Computed values

formula & case & theory & remark & mean effective coordination number of Lu & mean bond length of Lu [Å] & mean Bader charge of Lu [e] & mean change in the bond vectors far from the dopants [Å] \\
\hline
P-3m1 hexagonal La$_{2}$O$_{3}$ (0001) film, free-standing, 6 cation layers & indexed on a 3.9 × 3.9 × 6.1 Å cell, 2×2 cell, bare, doped with 1 Lu for La per 53 Å² cell, dopants in the outermost cation layer & r2SCAN+rVV10 & not checked against measurements & 5.9 & 2.324 & 2.12 & 0.03 \\